Calculations on the (10-11) surface of Ba2Ir5Ga2 (space group R-3m) with r2SCAN meta-GGA yield a surface energy of 1.28 J/m2.
Calculations on TlNi$_{2}$GeO$_{3}$(AsO$_{4}$) (space group #159) with r²SCAN+U+rVV10 yield a shear modulus of 55 GPa and a Young's modulus of 143 GPa.
Calculations on MgAlBO$_{4}$ (space group #4) with r2SCAN meta-GGA yield a theoretical band gap of 5.45 eV.
Calculations on Cs$_{4}$AuI$_{3}$ (space group #123) with r²SCAN+rVV10 yield a formation energy of -1.42 eV/atom.
With G0W0 from r²SCAN (with r²SCAN's spin-orbit coupling added), we obtain for MgCdZnAs$_{2}$ (space group #137) a theoretical least direct gap by G0W0 with spin-orbit coupling of 0.69 eV and a theoretical excess of the least direct gap over the band gap by G0W0 with spin-orbit coupling of 0.00 eV.
Calculations on a (10$\bar{1}$4) slab of Zr$_{3}$Re$_{5}$Os (space group #148) with r2SCAN meta-GGA yield a work function of 4.26 eV.
Calculations on PdAl$_{3}$ (space group #63) with r2SCAN meta-GGA yield a formation energy of -0.46 eV/atom.
With r2SCAN meta-GGA, we obtain for AlZrTe$_{2}$ (space group #164) a volume of 27.0 Å³/atom.